compound, symmetry, system, experiment, functional, remark, conduction band minimum below the vacuum level [eV]
RbKC2(010), "Pnma, #62", film 14.3 angstroms in thickness, -, hybrid DFT (HSE06), -, 0.68
GdFeO3-type YVO3(001), -, film 10.4 angstroms in thickness, -, hybrid DFT (HSE06), doubtful, 2.45
Ga2SeS, R3m, "sheet, 3 layers", -, rev-vdW-DF2, doubtful, 4.06
KTiPSe5(110), "C2/m, #12", film 13.5 angstroms in thickness, -, TASK, -, 4.38
InGa3N2Sb2(010), "Cm, #8", film 9.5 angstroms in thickness, -, v2-sregTM, -, 4.22
Ga4AlP3As2(11-20), "R3m, #160", film 5.9 angstroms in thickness, -, TM, -, 4.95
FeSb2O6, -, "(100) thin film, ~9 Å thick, outermost O replaced by S", -, hybrid DFT (HSE06), -, 5.28
MgCd3SeTe3(11-20), "P3m1, #156", film 9.0 angstroms in thickness, -, DFT (LDA), -, 3.98
Zr2NiS4(010), "Cm, #8", film 9.1 angstroms in thickness, -, DFT (PBEsol), -, 4.50
RbCaSb(100), "P4/nmm, #129", film 13.3 angstroms in thickness, -, DFT (PBEsol), -, 2.48
BaSr2O3(100), "Immm, #71", film 9.2 angstroms in thickness, -, r2SCAN+D4, -, 0.99
ZnO, Pbca, "(010) surface, 9.6 Å film", ZnO (P63mc): electron affinity = 4.5 eV, r2SCAN+D4, -, 4.44
Pt3Se4Te2, -, "Pt-site vanadium (next to 3 Se and 3 Te) in a sheet, 1 of 9 replaced", -, hybrid DFT (HSE06), doubtful, 4.83
Ga3AlN2As2(010), "Cm, #8", film 7.1 angstroms in thickness, -, hybrid DFT (HSE06), -, 3.88
Ni2Ge3O8(110), "C2/m, #12", film 9.8 angstroms in thickness, -, r2SCAN+rVV10, -, 4.82
C3NH5Br, "P-1, #2", "freestanding sheet, 1 monolayer", -, HSE06+D3, -, 2.63
In5PAs2Sb2(100), "Imm2, #44", film 8.8 angstroms in thickness, -, DFT (PBEsol), -, 3.95
Li4BaBi2(10-11), "R-3m, #166", film 12.4 angstroms in thickness, -, hybrid DFT (HSE06), -, 2.14
Ra2GeO4(001), "I4/mmm, #139", film 20.0 angstroms in thickness, -, HSE12s, -, 0.67
PtTe, -, "(101) film, about 14 Å thick, with Se for the outermost Te", -, DFT (r2SCAN), -, 5.11
CaBiO2Cl(110), "P2_1/m, #11", film 10.2 angstroms in thickness, -, DFT (PBEsol), -, 3.13
MgZn4Se4Te(010), "Imm2, #44", film 4.1 angstroms in thickness, -, r2SCAN+D3(BJ)-ATM, -, 3.22
Cu2AlBS4(100), "I-4, #82", film 5.1 angstroms in thickness, -, MS1, "doubtful: the cells may differ in a second way, such as a distortion that only some of them made, so their differences needn't come from the stated change", 3.42
Mo3S2Se4, -, "neutral Mo vacancy (next to 1 S and 5 Se) in a sheet, 27-atom cell", -, HISS, doubtful, 4.97
Li2TeF6(10-11), "P-31m, #162", film 9.6 angstroms in thickness, -, HSEsol, -, 2.75
NaAlP2Se6, -, freestanding sheet, -, DFT (r2SCAN), -, 3.83
AgBS2(001), "C2/c, #15", film 6.9 angstroms in thickness, -, DFT (PBEsol), -, 4.05
FrAsH(010), "C2/m, #12", film 8.6 angstroms in thickness, -, hybrid DFT (HSE06), -, 2.52
SrTl2O2, "R-3m, #166", "freestanding sheet, 1 monolayer", -, vdW-DF3-opt2, -, 3.09
CuV2F12, -, sheet, -, r2SCAN+rVV10, -, 6.97
CuVO3(010), "Cm, #8", film 6.3 angstroms in thickness, -, DFT (PBEsol), -, 4.63
Bi2S2Se, -, freestanding sheet, -, DFT (LDA), -, 5.44